iPrOH adsorbed on Mo(110), with half a layer of O in threefold hollows (2×1), coverage 0.89 per nm², intact by vdW-DF2 -> shortest adsorbate–surface O–Mo distance 2.46 angstrom